{"formula": "KNS3", "sg": "R3m, rhombohedral", "xc": "PBEsol", "atomic volume [A^3/atom]": 23}
{"formula": "TaNb2Mo2Rh", "sg": "I4mm, tetragonal", "xc": "HSE06", "atomic volume [A^3/atom]": 16}